DFT results

- monoclinic Mg4FeO5 in Cm: r2SCAN+U density 4.07 g/cm3, E_compound − E_competing phases 33 meV atom⁻¹
- K2C7N10 in P1: r2SCAN+rVV10 shear modulus of elasticity 26 GPa, elastic modulus 65 GPa
- monoclinic LiLu5Ti2O12 in P21/c, compare: mixture: DFT (LDA) volume in the local-density approximation 10.85 Å^3/atom, LDA formation energy -3.634 eV atom⁻¹
- CrReO6 in P1: DFT-r2SCAN max. atomic moment 0.67 Bohr magnetons, saturation magnetization 0.00 T, FM stabilisation energy against the most favourable competing order -46 meV per magnetic atom
- orthorhombic Ti4N5 in Cmcm: DFT-r2SCAN density 4.94 g/cm3, cohesive energy 6.45 eV atom⁻¹, N(EF) 0.24 per eV per atom
- tetragonal La2FeWN5 in P4/mmm: DFT-r2SCAN formation energy -1.06 eV atom⁻¹
- Mg2ScTaO6 in R3: DFT-HSE06 calculated smallest direct band-gap energy Eg,dir 6.30 eV, density 5.62 g/cm3, E_compound − E_competing phases 14 meV atom⁻¹
- orthorhombic RbCoO2 in Ima2: r2SCAN+U density 4.40 g/cm3; vs measured: RbCoO2 (orthorhombic, Pbca): density = 4.46 g/cm³ (powder, directly measured, not X-ray density)